compound & symmetry & system & method & dNN(Y–As) at q = 0 [Å] & Y off-site displacement, q = 0 [Å] \\
\hline
cubic ordered In0.75Al0.25As & P-43m, cubic & Y_In defect, ordered alloy & HSE06 & 2.74 & 0.02 \\
CuAu-ordered GaAlAs2 & P-4m2 & Y on Ga's site, an ordered alloy & HSE06 & 2.72 & 0.05 \\